We ran hybrid DFT (HSE06) on O on N's site next to Sc on Al's site in wurtzite AlN [P63mc] (charge 0, spin 1/2, about C1 symmetry, nucleus: N with 4 Al at 1.87 to 1.90 Å, 3.57 Å from the atom with the most spin) (remark: the sign means little, as η is near 1) and found that its ¹⁴N nuclear quadrupole coupling constant is -0.18 MHz and its electric field gradient asymmetry parameter is 0.97.